Formula & System & experimental value & Functional & Result \\
\hline
gallium arsenide GaAs & -0.5% axial strain in the [110] direction & unstrained GaAs (zinc blende, F-43m): electron mobility = 0.85 m²/(V s) (298 K); unstrained GaAs (zincblende, F-43m): hole mobility = 400 cm²/(V s) (300 K, pure) & PBEsol on HSE06 bands with spin–orbit coupling & electron mobility at 300 K (mean over directions) 9231 cm²/(V s); electron mobility at 300 K (along the stress) 9230 cm²/(V s); electron mobility at 300 K (across the stress, on average) 9232 cm²/(V s); hole mobility at 300 K (mean over directions) 457.8 cm²/(V s); hole mobility at 300 K (along the stress) 663.6 cm²/(V s); hole mobility at 300 K (across the stress, on average) 354.9 cm²/(V s) \\
Pt & 3 GPa & Pt (Fm-3m) at ambient pressure: band gap = 0 eV (a metal, no gap) & r²SCAN & calculated band gap 0.00 eV \\